formula, space group, case, method, remark, E_f [eV per atom]
CdCoF6Li, P-31c, ferromagnetic, PBEsol, -, -2.25
BiO6Pb2Ta, R-3, -, r²SCAN+rVV10, doubtful: it includes the strain energy of another functional's geometry, -2.01
HI3K4, P4/mmm, -, PBE+D3(BJ), doubtful: it includes the strain energy of another functional's geometry, -1.31
FeMn, Pm-3m, -, SevenNet-l3i5 (machine-learned potential), -, 0.08